Within transition-state theory on rev-vdW-DF2//r2SCAN+rVV10, the reaction SbH3(g) → SbH2* + H* (dissociative adsorption; SbH2 goes to the Ge atom and H to the Si atom) at the two atoms of one dimer (bare Si and bare Ge) on H-terminated Si(001)-(2×1) except at the reaction site (2.36 nm² cell) (remark: r2SCAN+rVV10 missed its lab check on barriers) is found to have a log10[k(800 °C)/s⁻¹], starting from the adsorbed state of 10.8 and a log10[k(1000 °C)/s⁻¹], starting from the adsorbed state of 11.0.

Within transition-state theory on ωB97M-V//r2SCAN+rVV10 with a CCSD(T) cluster correction, the reaction N-SiCl3* + N2H4 → N-SiCl2(NHNH2)* + HCl (co-reactant's ligand exchange; following N-H* + SiCl4 → N-SiCl3* + HCl; the grafted Si is bonded to one NH of the surface) on (0001) surface of β-Si3N4 covered by 6.0 NH2 and 6.0 NH per nm² (1.50 nm² cell) (remark: r2SCAN+rVV10 missed its lab check on barriers; the products lie above the transition state) is found to have a log10[k(300 °C)/s⁻¹], starting from the adsorbed state of 7.0 and a log10[k(400 °C)/s⁻¹], starting from the adsorbed state of 7.9.

The reaction O-Hf(OEt)3* → O-HfH(OEt)2* + MeCH=O (β-hydride elimination; following O-H* + Hf(OEt)4 → O-Hf(OEt)3* + EtOH; the grafted Hf is bonded to one O and one OH of the surface) on low-cristobalite SiO2(101) with 4.9 single silanol groups per square nanometre (1.63 nm² cell) was studied in transition-state theory on HSE06-D3(BJ)//r2SCAN+rVV10 (remark: not checked against measurements; the products lie above the transition state; the saddle may be that of another motion), where its base-10 logarithm of the barrier-crossing rate constant in s⁻¹ at 100 °C equals -13.9, its base-10 logarithm of the barrier-crossing rate constant in s⁻¹ at 200 °C equals -8.3, its base-10 logarithm of the barrier-crossing rate constant in s⁻¹ at 300 °C equals -4.6 and its base-10 logarithm of the barrier-crossing rate constant in s⁻¹ at 400 °C equals -2.0.

The reaction Cl* + H* → HCl(g) (recombinative desorption) at facing atoms of two dimer rows (Si-Cl and Si-H) on otherwise uncovered silicon (001) surface with 2×1 periodicity (2.36 nm² cell) was studied in transition-state theory on r2SCAN+rVV10 (remark: this method missed its lab check on barriers; a spin crossing wasn't calculated; a state with two lone dangling bonds may have a lower, spin-polarized form; the products lie above the transition state), where its base-10 logarithm of the barrier-crossing rate constant in s⁻¹ at 400 °C equals -3.4, its base-10 logarithm of the barrier-crossing rate constant in s⁻¹ at 600 °C equals 0.5, its base-10 logarithm of the barrier-crossing rate constant in s⁻¹ at 800 °C equals 3.0 and its base-10 logarithm of the barrier-crossing rate constant in s⁻¹ at 1000 °C equals 4.7.

The etch step (*Ge)(*GeH)2GeF + HF(g) + HF(g) → (*Ge)(*GeH)GeF2 + *GeH2 + HF(g) (HF breaking the Ge-Ge chain bond, with a second HF as the proton's relay) on Ge(110), with one H on each top Ge atom (1.36 nm² cell) was studied in transition-state theory on HSE06-D3(BJ)//r2SCAN+rVV10 with a ωB97M-V cluster correction (remark: r2SCAN+rVV10 missed its lab check on barriers), where its log base 10 of the per-second reaction rate constant of the adsorbed species at 25 °C equals -28.9, its log base 10 of the per-second reaction rate constant of the adsorbed species at 250 °C equals -11.2 and its log base 10 of the per-second reaction rate constant of the adsorbed species at 600 °C equals -1.8.